a shorted capacitor of tetragonal (P4mm) BaTiO3 (001) between O-ended IrO2(110) electrodes, 11 cation planes thick, ending in TiO2, rutile IrO2 strained to fit the film, abrupt single-domain model, polarity named as it started, at the interface that the polarization points toward; r²SCAN+rVV10 (remark: not checked against measurements; the film didn't stay uniform, so its phase and any polarization are only the starting ones); areal density of Ti(film)–Ir(electrode) contacts 14.0 per nm²; shortest contact distance between film Ti and electrode Ir atoms 2.96 Å; average Ti(film)–Ir(electrode) contact distance 3.31 Å